Q: What does PBEsol on r²SCAN+rVV10 geometries give for a shorted capacitor of wurtzite Al0.67Sc0.33N (0001) on Pt(111) and under Hf-ended HfN(111) (8 cation planes thick, ordered alloy with zigzag chains of the rarer cation, fcc Pt and rock-salt HfN strained to fit the film, abrupt single-domain model, polarized away from the top interface) (remark: not checked against measurements)?
A: The out-of-plane electric field in the film (negative when opposite to the polarization) is 7.0 MV/cm.

Q: What does HISS give for C on Si's site near the interface of nitrided SiO2 on the polar faces of 4H-SiC (0.9 Å into the amorphous SiO2 from interface 2, the C face, (000-1), of 4H-SiC against nitrided SiO2, at a site bonded to 1 C + 3 O) (remark: one site in one model; includes a wider rearrangement of the stack; not converged with the cell's size; its depth differs with its charge; the same calculation in HSE06 missed its lab check)?
A: The effective electron correlation energy, U_eff, of the defect in charge state +1 is -0.26 eV.

Q: What does DD-RSH-CAM give for chlorine at the selenium position (Cl$_\text{Se}$) in orthorhombic Sb$_{2}$Se$_{3}$ [Pnma, no. 62] (on the 4c site with 3 Sb neighbours at a mean 2.76 Å) (remark: a lower state may be missing; this method missed its lab check)?
A: The max. stable charge state q is 1 e and the lowest thermodynamically stable charge state is -1 e.

Q: What does HSE give for C on Si's site with added H near the interface of pseudomorphic Si0.75Ge0.25 on Si(001) (3.4 Å into the Si0.75Ge0.25 from interface 1) (remark: one site in one model; not checked against measurements)?
A: The energy released on binding a free H atom, with the defect in charge state 0 both before and after is 1.70 eV, the H binding energy E$_{b}$ (free-atom reference, E$_{F}$ at the Si$_{0.75}$Ge$_{0.25}$ VBM, positive = bound) is 1.70 eV, the hydrogen binding energy referenced to the isolated atom (Fermi energy at the center of the Si$_{0.75}$Ge$_{0.25}$ bandgap, positive if favorable) is 1.70 eV and the E$_{bind}$(H) (isolated-atom reference, exothermic positive, E$_{F}$ = E$_{CBM}$ of Si$_{0.75}$Ge$_{0.25}$) is 1.84 eV.

Task: estimate the PBE0-D3(BJ)//ωB97X-D3(BJ) result for an intermediate of the gas-phase ligand exchange Pt(CH3)2(cod) + AlH(CH3)2 → PtH(CH3)(cod) + Al(CH3)3 (singlet, with both the old and the new bonds; cod: 1,5-cyclooctadiene) (remark: not checked against measurements).
Answer: 298 K enthalpy referenced to the isolated reactants -83.0 kJ mol⁻¹

Q: What does HSE06 on r²SCAN geometries give for a Zn atom (bonded to 5 O at 2.01 to 2.36 Å) in amorphous In-Ga-Zn oxide (In:Ga:Zn = 1:3:6) (defect-free, quenched sample 5) (remark: such values missed their lab check; a learned potential made the glass)?
A: The nuclear quadrupole coupling constant C_Q of ⁶⁷Zn is 16.8 MHz.

Task: estimate the r²SCAN on HSE06 geometries result for substitutional beryllium (Be$_\text{Si}$) in diamond cubic Si (charge -1, spin 1/2, about Cs symmetry, nucleus: Si with 4 Si at 2.36 to 2.37 Å, 2.36 Å from the atom with the most spin, mean of 2 alike) (remark: probably depends on the cell's size).
Answer: net spin within the atom's Voronoi cell 0.017 electrons

Task: estimate the r²SCAN result for C_Si substitutional defect at the coincidence-site interface of tetragonal-phase WSi$_{2}$(110) and N-terminated TiN(111) (one solute atom per 0.71 nm², matched at 4:9 surface cells, rotated by 0.2°, TiN strained by 1.2% and 0.4%) (remark: this method missed its lab check; an idealized interface, with no sites tried inside the TiN; the fracture surfaces are metastable).
Answer: change in ideal work of separation per segregant atom, Rice-Wang thermodynamic model, segregant on the TiN fracture surface (negative if embrittling) 1.07 eV and solute effect on work of separation, ΔW$_{sep}$ per unit area, solute on the TiN cleavage surface 0.24 J m-2

Q: What does DD-r²SCAN give for interstitial O in MgO [Fm-3m] (net spin 1 μB at charge -1 and 0 μB at charge -2) (remark: one charge is never the lowest (negative U); such values missed their lab check)?
A: The vertical photoionisation energy for electron release from charge state -2 is 5.36 eV and the vertical luminescence energy for valence-band hole capture, initial defect charge -2 is 3.26 eV.

Task: estimate the HSE result for F on O's site next to a vacancy of O in HfSiO4 [I41/amd] (charge -2, spin 1/2, about Cs symmetry, nucleus: O with 1 Si at 1.62 Å and 2 Hf at 2.11 to 2.25 Å, 3.91 Å from the atom with the most spin, mean of 2 alike).
Answer: ¹⁷O principal hyperfine coupling constant (smallest in magnitude) -8.95 MHz, intermediate-magnitude principal value of the ¹⁷O hyperfine tensor -9.10 MHz, largest-magnitude principal value of the ¹⁷O hyperfine tensor -13.4 MHz and core contribution to the ¹⁷O Fermi contact term 0.81 MHz

Task: estimate the GGA-PBEsol result for randomly distributed substitutional Sn on Al sites in Al$_{2}$Cu [I4/mcm, no. 140] (11.9 per 100 lattice sites, or 18% of the Al sites).
Answer: Fermi-level DOS per atom 0.28 states/(eV atom)

Task: estimate the r²SCAN on r²SCAN+rVV10 geometries result for a surface O atom (bonded to 3 Ga; 0.1 Å above the adsorbate-free surface's top heavy atom) beside intact adsorbed acetylacetone (enol) on β-Ga$_{2}$O$_{3}$ (010) surface without adsorbates (coverage 0.73 per nm²) (remark: the surface is metastable, as it has a lower form; at best metastable, as a reacted form is lower; a bond of the surface opens).
Answer: atoms-in-molecules (AIM) charge on O in the ground state -1.25 e and final-state Bader charge of O, including the core-hole charge -0.77 e

Task: estimate the PBE0-D3(BJ)/SMD//B3LYP-D4 with no outer waters result for the aqueous conversion of [CeF4(OH)(H2O)2]⁻ (pentagonal bipyramidal, singlet) to [CeF4(OH)]⁻ (trigonal bipyramidal, singlet) (balanced by liquid water) (remark: not checked against measurements).
Answer: standard Gibbs energy change at 25 °C -17.9 kJ mol⁻¹

Q: What does HSE give for iridium at the zirconium position (Ir$_\text{Zr}$) in monoclinic O$_{2}$Zr [P2$_{1}$/c, no. 14] (net spin 1 μB at charge -4 and 0 μB at charge -5) (remark: it has rearranged away from the named sites; one charge is never the lowest (negative U); the host also self-traps holes; such values missed their lab check)?
A: The emission bandwidth at 0 K for hole capture by a center of charge -5 is 0.47 eV.

Q: What does r²SCAN give for an O atom (bonded to 2 In and 2 Zn; 2.91 Å from the defect) at an O vacancy holding one H (charge +1; as H on metal; the missing O was bonded to 4 Zn; nearest metals Zn at 1.9 Å, Zn at 1.9 Å, Zn at 1.9 Å, Zn at 2.2 Å and Ga at 3.4 Å) in non-crystalline In–Ga–Zn oxide with [In]:[Ga]:[Zn] = 5:1:6 (remark: not checked against measurements; a learned potential made the glass; without the cell's charged background, about 0.2 eV higher per unit of positive charge; with the core hole its sign may differ)?
A: The O 1s binding energy shift in the initial-state approximation, relative to the O mean in the pristine film is 0.06 eV and the initial-state contribution to the O 1s binding energy shift, referenced to the same atom with no defect present is -0.10 eV.

Q: What does HSE06 on r²SCAN geometries give for a Ga atom (bonded to 4 O; 3.85 Å from the defect) (the higher in coupling of 2 such) at an O vacancy (charge +2; the missing O was bonded to 1 Ga and 3 Zn; nearest metals Ga at 2.1 Å, Zn at 2.7 Å, Zn at 2.8 Å, Zn at 2.9 Å and Ga at 3.2 Å) in amorphous gallium-zinc oxide (1:1 Ga:Zn) (remark: such values missed their lab check; a learned potential made the glass; includes a lasting rearrangement of the glass)?
A: The ⁷¹Ga NMR quadrupolar coupling parameter C_Q is 18.8 MHz.